Calculated properties

1. amorphous Si3N4, surface groups: 4.3 NH2/nm² + 4.3 NH/nm², reaction N-H* + Ti(NMe2)4 → N-Ti(NMe2)3* + HNMe2 (Ti(NMe2)4 = tetrakis(dimethylamido)titanium) at a full inhibitor layer of acetylacetone (enol) (bound by Hacac + NH2* → C5H7O2* + NH3; 3.4 per nm²), lateral cell area 1.16 nm², under 10 Pa of gas: transition-state theory on rev-vdW-DF2//r2SCAN+rVV10 (remark: not checked against measurements; from a constrained structure, not a true saddle; its edge-sharing tetrahedra may be unusually reactive; one patch of a glass that a learned potential made; the final products' energy is unknown; the slab has a lower form; with estimated vibrations) log10 of the net rate per site in s⁻¹, ignoring competing reactions (150 °C) -82.6, log10 of the net rate per site in s⁻¹, ignoring competing reactions (250 °C) -67.6, log10 of the net rate per site in s⁻¹, ignoring competing reactions (350 °C) -57.4
2. a-SiO2 with a surface OH coverage of 4.1 per nm², reaction [CHO2]* + Mo(CO)6 → [CHO2]Mo(CO)5* + CO at a full inhibitor layer of HCOOH (bound by HCOOH + OH* → CHO2* + H2O; 4.1 per nm²), lateral cell area 1.45 nm², under 10 Pa of gas: transition-state theory on rev-vdW-DF2//r2SCAN+rVV10 (remark: not checked against measurements; from a constrained structure, not a true saddle; one patch of a glass that a learned potential made; the slab has a lower form; with estimated vibrations) log10 of the net rate per site in s⁻¹, ignoring competing reactions (150 °C) -11.7, log10 of the net rate per site in s⁻¹, ignoring competing reactions (250 °C) -9.4, log10 of the net rate per site in s⁻¹, ignoring competing reactions (350 °C) -7.8
3. amorphous Al2O3 with 7.2 OH per nm², reaction [CH3S]* + MoO2Cl2 → Cl* + [CH3S]MoO2Cl at a full inhibitor layer of methanethiol (bound by MeSH + OH* → CH3S* + H2O; 4.5 per nm²), less one molecule per cell,, 1.11 nm² cell, gas at 10 Pa: transition-state theory on r2SCAN+rVV10 (remark: not checked against measurements; one patch of a glass that a learned potential made; the slab has a lower form; with estimated vibrations) log10 of the net rate per site in s⁻¹, ignoring competing reactions (250 °C) 1.2, log10 of the net rate per site in s⁻¹, ignoring competing reactions (400 °C) 0.6, log10 of the net rate per site in s⁻¹, ignoring competing reactions (550 °C) 0.2
4. clean Ru(0001) surface, reaction HfCl4 → HfCl3* + Cl* at a full inhibitor layer of hexafluoroacetylacetone (enol) (bound by Hhfac → C5HO2F6* + ½ H2; 2.5 per nm²), lateral cell area 1.57 nm², under 10 Pa of gas: transition-state theory on rev-vdW-DF2//r2SCAN+rVV10 (remark: not checked against measurements; from a constrained structure, not a true saddle; the inhibitors move aside, over an unknown barrier; the product can fall back, so it assumes a further step that takes 1 s; the top may be a constrained point on the way into the layer; with estimated vibrations) log10 of the net rate per site in s⁻¹, ignoring competing reactions (150 °C) -10.7, log10 of the net rate per site in s⁻¹, ignoring competing reactions (250 °C) -11.2, log10 of the net rate per site in s⁻¹, ignoring competing reactions (350 °C) -11.5
5. a-HfO2 with a surface OH coverage of 6.7 per nm², reaction O-H* + HfCl4 → O-HfCl3* + HCl at a full inhibitor layer of butanethiol (bound by BuSH + OH* → C4H9S* + H2O; 3.3 per nm²), lateral cell area 1.19 nm², under 10 Pa of gas: transition-state theory on HSE06-D3(BJ)//r2SCAN+rVV10 (remark: not checked against measurements; from a constrained structure, not a true saddle; one patch of a glass that a learned potential made; with estimated vibrations) log10 of the net rate per site in s⁻¹, ignoring competing reactions (150 °C) 3.7, log10 of the net rate per site in s⁻¹, ignoring competing reactions (250 °C) 4.1, log10 of the net rate per site in s⁻¹, ignoring competing reactions (350 °C) 4.1
6. clean W(110) surface, reaction MoO2Cl2 → MoOCl2* + O* at a full inhibitor layer of acetic acid (bound by AcOH → C2H3O2* + ½ H2; 7.4 per nm²), lateral cell area 1.48 nm², under 10 Pa of gas: transition-state theory on r2SCAN+rVV10 (remark: not checked against measurements; from a constrained structure, not a true saddle; the adsorbed precursor is ionized, so this holds only at about one per cell; the inhibitors move aside, over an unknown barrier; the product can fall back, so it assumes a further step that takes 1 s; the top may be a constrained point on the way into the layer; with estimated vibrations) log10 of the net rate per site in s⁻¹, ignoring competing reactions (250 °C) -20.1, log10 of the net rate per site in s⁻¹, ignoring competing reactions (400 °C) -18.8, log10 of the net rate per site in s⁻¹, ignoring competing reactions (550 °C) -17.9
7. clean Mo(110) surface, reaction Mo(PhEt)2 → Mo(PhEt)* + PhEt* (Mo(PhEt)2 = bis(ethylbenzene)molybdenum), lateral cell area 1.12 nm², under 10 Pa of gas: transition-state theory on optB88-vdW//r2SCAN+rVV10 (remark: r2SCAN+rVV10 missed its lab check on sticking probabilities; a higher saddle may lie on the way; a structure isn't fully relaxed; crowded by its periodic images; the adsorbed molecule has a nearly broken bond; the saddle may be that of another motion; with estimated vibrations) log10 of the net rate per site in s⁻¹, ignoring competing reactions (150 °C) 4.2, log10 of the net rate per site in s⁻¹, ignoring competing reactions (250 °C) 4.1, log10 of the net rate per site in s⁻¹, ignoring competing reactions (350 °C) 4.1, log10 of the net rate per site in s⁻¹, ignoring competing reactions (450 °C) 4.0
8. clean (100) surface of TiN, reaction [C5H4N]* + Ru(tmm)(CO)3 → [C5H4N]Ru(tmm)(CO)2* + CO (Ru(tmm)(CO)3 = tricarbonyl(trimethylenemethane)ruthenium) at a full inhibitor layer of pyridine (bound by pyridine → C5H4N* + ½ H2; 4.5 per nm²), lateral cell area 1.78 nm², under 10 Pa of gas: transition-state theory on optB88-vdW//r2SCAN+rVV10 (remark: not checked against measurements; from a constrained structure, not a true saddle; its electronic state is in doubt; the final products' energy is unknown; with estimated vibrations) log10 of the net rate per site in s⁻¹, ignoring competing reactions (150 °C) -77.4, log10 of the net rate per site in s⁻¹, ignoring competing reactions (250 °C) -63.1, log10 of the net rate per site in s⁻¹, ignoring competing reactions (350 °C) -53.3